Simulation summary

DFT (PBEsol) gives Sc2InAl3Mg3O12 (Cm, no. 8) ((001) biaxial strain, ε_∥ = +1.5%, ε_⊥ = 0) an average electron effective mass of 0.39 m_0.
DFT (PBEsol) predicts that beta-silicon nitride (P6_3/m, no. 176) (+4.5% shear deformation between [11-20] and [1-100]) has an average electron effective mass of 0.50 m_0. Measurements on Si3N4 (amorphous) find an electron mass of 0.5 m_e (film, approximate value).
DFT (r2SCAN) predicts that K3PCl6 (Fm-3m, no. 225) has an average electron effective mass of 0.67 m_0.
GFN1-xTB (tight binding) gives boron nitride (BN) (Fmm2, no. 42) (uniaxially strained by -1% along [010]) an average electron effective mass of 0.94 m_0.
DFT (PBE) gives Ba2CaTi3O9 (P4/mmm) an average electron effective mass of 0.59 m_0.
DFT (r2SCAN) predicts that InGa3AlP5 (R3m) (+2.25% biaxial strain in the (0001) plane, other dimensions held) has an average electron effective mass of 0.18 m_0.
DFT (PBE) gives Cd2ZnSe3 (I-4m2, no. 119) (biaxially strained by -3% in the (001) plane) an average electron effective mass of 0.06 m_0.
PBE+D3(BJ) gives Sn3S4Se2 (Cm, no. 8) (biaxially strained by -2.25% in the (001) plane) (remark: doubtful) an average electron effective mass of 0.32 m_0.
SCAN gives In4Te2SeS (P3m1) (remark: doubtful: the gap is so narrow that the bands may be inverted) an average electron effective mass of 0.07 m_0.
revPBE gives Al2PAs (R3m) an average electron effective mass of 0.33 m_0.
DFT (PBEsol) gives HfNbNO3 (P2_1, no. 4) (remark: doubtful) an average electron effective mass of 2.05 m_0.
vdW-DF-cx gives spinel lithium zinc niobate (uniaxially strained by +1.6% along [001]) an average electron effective mass of 0.93 m_0.
DFT (PBE) predicts that ScIn3N4 (Cm) has an average electron effective mass of 0.13 m_0.
DFT (PBEsol) predicts that silver chromite (AgCrO2) (C2/m, no. 12) (remark: doubtful) has an average electron effective mass of 0.82 m_0.
DFT (PBEsol) gives ordered Sn0.5Ge0.5S1.5Se0.5 (P1, no. 1) (biaxially strained by +1.5% in the (001) plane) an average electron effective mass of 0.30 m_0.
GLLB-SC gives ordered Ge0.5Si0.5O2 (I-4, no. 82) an average electron effective mass of 0.61 m_0.